Simulation summary

HSE06 gives interstitial C near the interface between nitrided SiO₂ and the polar faces of 4H-SiC (2.2 Å into the amorphous SiO2 from interface 2, the C face, (000-1), of 4H-SiC against nitrided SiO2, bonded to 1 O + 1 Si at charge +2, bonded to 1 O + 2 Si at charge -2) (remark: one site in one model; its rebonding leaves an atom further out short of a bond; the defect moves or rebonds away from this site) an integrated spin density in charge state -1 of 1 μ_B, a shortest interatomic distance from the C atom to a bonded neighbour, O, charge state -1 of 1.363 Å, an IAO charge of the C atom, charge state -1 of -0.45 e and a maximum Hirshfeld spin moment on a single atom (C), charge state -1 of 0.53 μ_B.